DFT results

[DFT-r2SCAN] vanadyl arsenate (Cc, monoclinic): calculated band gap = 2.3 eV
[DD-RSH-CAM with spin-orbit coupling] Al3SbTe3 (R3m, rhombohedral): calculated band gap = 1.4 eV